{"compound": "TiAl3", "space_group": "I4/mmm", "system": "interstitial O, another low site, O next to 1 Ti and 4 Al, 1.83 Å from the nearest ideal Ti site", "method": "r2SCAN+rVV10 on rescaled r2SCAN geometries", "remark": "not checked against measurements", "energy above the r2SCAN ground-state configuration (O coordinated by 3 Al and 2 Ti, ZPE not included) [eV]": 0.02}